DFT results

At the DFT (PBEsol) level, PtNi4CuAl4 (Amm2, orthorhombic) shows a lowest zone-center optical phonon frequency (negative if imaginary) of 86.92 cm-1.

At the r2SCAN-L level, Zr substituting for Ta in Ba2BiTaO6 (R-3) (1 in 4) (remark: doubtful: it includes the strain energy of another functional's geometry) shows a substitution energy E_sub of 0.61 eV.

At the PET-MAD-S 1.6 (machine-learned potential) level, BaSr3Si8 (P-3m1) shows a Hill-averaged shear modulus GH of 31.90 GPa, an E_VRH of 79.58 GPa, a single-crystal elastic constant C11 of 108.3 GPa, a single-crystal elastic constant C12 of 38.46 GPa, a single-crystal elastic constant C13 of 35.97 GPa and a single-crystal elastic constant C33 of 58.32 GPa.

At the DFT (PBEsol) level, Co at the Cu position in Sc6Cu2O (P21/c, monoclinic) (sublattice concentration 1/8) shows a calculated ε(lowest unoccupied) − ε(highest occupied) of 0.000 eV.